Computed values

Crystal; Space group; System; measured; Theory; Result
BaTa₃Zn₅; P2/c; -; -; r²SCAN; volume 19.5 Å³ per atom
LaHfSbO₅; P2₁/c; -; -; r2SCAN+rVV10; volume 13.7 Å³ per atom
RuSbTe4; Pm; -; -; r2SCAN+rVV10; net magnetic moment 0.00 μB per atom
LuZrO₃F; R3̄m; -; -; r²SCAN; shear modulus 88 GPa
mercury(II) selenide; P3̄m1; -; HgSe (sphalerite, F-43m): formation enthalpy = -58.6 kJ/mol; r2SCAN+D4; formation energy -0.14 eV per atom
Mg₃O₂S; Immm; -; -; PET-MAD, harmonic, on a structure that the potential relaxed and DFT didn't; "lowest optical phonon at Γ (negative if imaginary) by a learned potential 129 cm⁻¹; highest phonon at Γ without the LO shift by a learned potential 550 cm⁻¹; lowest phonon among the waves that double the cell (negative if imaginary) by a learned potential 92 cm⁻¹; most imaginary phonon (negative, or 0 if there is none) by a learned potential 0 cm⁻¹; top of the phonon spectrum by a learned potential 663 cm⁻¹; mean phonon frequency by a learned potential 340 cm⁻¹"
Mg2Al4ZrSiN8; Pm; -; -; HSE; calculated band gap with spin-orbit coupling 2.85 eV
CrGa₄Ge; I4/mcm; -; -; r²SCAN; "largest atomic moment 2.59 μB; magnetisation 0.00 T; size of the spin polarisation at Fermi level 0.00 %; lead of parallel spins over the best other order -50 meV per magnetic atom"
NbGe₃; I4/mmm; -; -; r²SCAN; net magnetic moment 0.00 μB per atom
Rb₂PbSn; C2/c; -; -; r2SCAN+rVV10; "density 4.75 g/cm³; energy above competing phases 19 meV/atom; cohesive energy 2.41 eV/atom"
6H-SiC; P63mc; -; bulk modulus = 222 GPa (6H, ceramic, representative of fully dense polycrystal); r²SCAN; bulk modulus 228 GPa
ZnP; P42/mnm; no spin; -; r2SCAN+rVV10; "density 4.30 g/cm³; cohesive energy 2.88 eV/atom"